Simulation summary

ZnAg₂SiTeS₃ (No. 1) by r2SCAN+rVV10 => bulk modulus B 54 GPa
zirconium titanium nitride (Zr₃TiN₄) (No. 221) by r2SCAN => bulk modulus B 260 GPa